{"formula": "Pt3PdSi4", "sg": "Pm", "case": "ε_biax = -1.6% in the (001) plane", "xc": "PET-OMat-S (machine-learned potential)", "atomic volume [Å³/atom]": 15.0}